DFT results

According to RPBE ΔSCF on r2SCAN+rVV10 geometries, a surface Ru atom (bonded to 6 Al and 4 Ru, and to Cl and Al of the adsorbate; 0.1 Å above the adsorbate-free surface's top heavy atom) beside intact adsorbed AlMe2Cl on bare RuAl(110) surface (coverage 1.00 per nm²) (remark: its lab check passed, but had no case like this; at best metastable, as a reacted form is lower) has a ruthenium 3d5/2 core-electron binding energy shift (ΔCEBE) from the same level in the substrate of 0.11 eV.